Simulation summary

Be5ZnAs2Se3 (Imm2); ensemble Monte Carlo (on r²SCAN's valleys corrected by HSE06) (remark: with couplings borrowed from higher states); electron mobility along the field by Monte Carlo: 28 cm²/(V s); mean energy of electrons at 100 kV/cm: 0.044 eV; mean velocity of electrons over their first 50 nm at 100 kV/cm: 0.24 10⁷ cm/s; drift velocity of electrons at 100 kV/cm: 0.24 10⁷ cm/s